DFT results

At the r2SCAN level, La3BiSe3 in No. 198 shows a volume of 29.1 Å³/atom.
According to r2SCAN, a (110)-oriented sodium tetrathiotantalate surface in No. 114 has a surface energy of 0.28 J/m2.
At the r2SCAN level, La4Nd2O9 in P-3m1 shows a density of 6.79 g/cm³ and an energy above competing phases of 5 meV/atom.
According to r2SCAN, strontium phosphide in No. 12 has a volume of 32.7 Å³/atom.
At the DD-r²SCANH with spin-orbit coupling level, Li2ZnGeSe2S2 in Pmn21 shows a calculated band gap of 3.59 eV.
At the r2SCAN level, CsTiS2 in No. 71 (no spin) shows a volume of 32.2 Å³/atom.
At the r2SCAN level, sodium orthoantimonate in No. 13 shows a shear modulus of 51 GPa and a Young's modulus of 127 GPa.
According to r2SCAN, K8Tl3MgTaO3F12 in No. 107 has a formation energy of -2.79 eV/atom.